(001)-oriented orthorhombic Y2AgSe surface (No. 63), 4.1 Å thick film / BLYP / DOS within ~0.2 eV of E_F: 0.930 states/eV per atom
tetragonal DyAu2Al2 (No. 129) / r2SCAN meta-GGA / DOS within ~0.2 eV of E_F: 1.346 states/eV per atom / spin polarization near the Fermi level: -71.38 % / highest spin magnetic moment among all atomic sites: 4.511 Bohr magnetons
tetra-auricupride (AuCu), (101) surface plane, 19.9 Å thick film / GGA-PBEsol / DOS within ~0.2 eV of E_F: 0.279 states/eV per atom
Ba2LaO3, (001) film, slab thickness of about 12 Å, indexed in the ordered cell, Ba atoms nearest the surface replaced with Sr / MS-B86bl / DOS within ~0.2 eV of E_F: 0.348 states/eV per atom
(11-20)-oriented rhombohedral Ba2NiZn surface (No. 160), 4.3 Å thick film / r2SCAN+rVV10 / DOS within ~0.2 eV of E_F: 0.502 states/eV per atom
(10-11)-oriented trigonal HfCo2P2 surface (No. 164), 13.9 Å thick film / r2SCAN+rVV10 / DOS within ~0.2 eV of E_F: 0.823 states/eV per atom
(110)-oriented tetragonal PdAuIn2 surface (No. 123), 9.4 Å thick film / HSE12 / DOS within ~0.2 eV of E_F: 0.273 states/eV per atom
TaPt2 (I4/mmm) / HSEsol / DOS within ~0.2 eV of E_F: 0.304 states/eV per atom / Fermi-surface average of v_F: 6.451 10⁵ m/s